Calculated properties

DFT-r2SCAN gives the (100) face of molybdenum hemicarbide [Pnnm, No. 58] (a half-occupied layer of C termination above 2 Mo) a vertical relaxation of surface carbon (negative towards the centre of the slab) of -0.30 Å.

r2SCAN+rVV10 with HSE06 band edges predicts that a Se-on-As antisite in diarsenic triselenide [Pnma, No. 62] (4c site (0.37, 0.25, 0.96)) (remark: The perfect crystal gains by a distortion that a defect or a carrier set off in another calculation, so it is probably unstable at 0 K, and these numbers are for the undistorted form) has a charge-state transition level (1+/1−) referenced to the VBM of 0.71 eV and a charge-state transition level (1+/1−) under the CBM of 0.57 eV.